{"formula": "the reaction N(CH3)3* + O* → CH3N(CH2)CH3* + OH* on Ru(0001)", "xc": "rev-vdW-DF2", "breaking C-H bond distance at the TS [Å]": 1.47, "dTS(H-O), forming bond [Å]": 1.26, "ν‡ (magnitude of the imaginary frequency, fixed slab) [cm⁻¹]": 1446, "q_ads(TS), net Bader charge [e]": -0.72, "zero-point vibrational energy correction to the forward reaction barrier [eV]": -0.17}
{"formula": "the reaction CH2CH* → C2H2* + H* on Rh(111)", "xc": "rev-vdW-DF2", "breaking C-H bond distance at the TS [Å]": 1.50, "ν‡ (magnitude of the imaginary frequency, fixed slab) [cm⁻¹]": 757, "q_ads(TS), net Bader charge [e]": -0.25, "zero-point vibrational energy correction to the forward reaction barrier [eV]": -0.10}
{"formula": "CH2CHCCH* dissociation to CH2CHCC* + H* at the (321) surface of molybdenum", "xc": "rev-vdW-DF2", "breaking C-H bond distance at the TS [Å]": 1.43, "ν‡ (magnitude of the imaginary frequency, fixed slab) [cm⁻¹]": 813, "q_ads(TS), net Bader charge [e]": -1.77, "zero-point vibrational energy correction to the forward reaction barrier [eV]": -0.15}
{"formula": "H loss from cyclo[CH(O)CHCH2CHCHCH]* to the surface, giving cyclo[CCH(O)CHCH2CHCH]* + H*, on Ir(211)", "xc": "rev-vdW-DF2", "breaking C-H bond distance at the TS [Å]": 1.43, "ν‡ (magnitude of the imaginary frequency, fixed slab) [cm⁻¹]": 616, "q_ads(TS), net Bader charge [e]": -0.69, "zero-point vibrational energy correction to the forward reaction barrier [eV]": -0.14}